alpha-Ta2C in P-3m1, V substituting for Ta, 1 in 18 by PBE -> electronic DOS in a window of about ±0.4 eV centered on the Fermi energy 0.293 states/eV per atom
FePt$_{2}$Ni in P4/mmm, tetragonal by PBE -> electronic DOS in a window of about ±0.4 eV centered on the Fermi energy 1.166 states/eV per atom, spin polarization P close to the Fermi level -35.75 %, highest spin moment of any atom 2.959 Bohr magnetons
RhCoAl$_{2}$ in P4/mmm, tetragonal, neutral aluminum on the rhodium site, simulation box of 32 atoms by r2SCAN -> electronic DOS in a window of about ±0.4 eV centered on the Fermi energy 0.285 states/eV per atom, spin polarization P close to the Fermi level 32.06 %, net spin magnetization integrated over the cell 4.569 Bohr magnetons, highest spin moment of any atom 0.795 Bohr magnetons
HfTi$_{4}$VN$_{6}$ in P3m1, trigonal, oxygen substituting for nitrogen (site 2 of 6), with 4.17% oxygen by PBEsol (remark: doubtful: a reported test of magnetic order or of stability may not show what is said of it) -> electronic DOS in a window of about ±0.4 eV centered on the Fermi energy 0.441 states/eV per atom
Mo$_{6}$SbS$_{8}$ in R$\bar{3}$, rhombohedral by PBEsol -> electronic DOS in a window of about ±0.4 eV centered on the Fermi energy 0.388 states/eV per atom
Ta$_{4}$HfNbC$_{6}$ in Cmmm, orthorhombic by LAK (remark: doubtful) -> electronic DOS in a window of about ±0.4 eV centered on the Fermi energy 0.284 states/eV per atom
PtPBr in P3m1, trigonal, oxygen substituting for phosphorus, substitution level 1/9 by r2SCAN+D3(BJ) -> electronic DOS in a window of about ±0.4 eV centered on the Fermi energy 0.158 states/eV per atom
L11 PtPd by PBEsol (remark: doubtful) -> electronic DOS in a window of about ±0.4 eV centered on the Fermi energy 1.552 states/eV per atom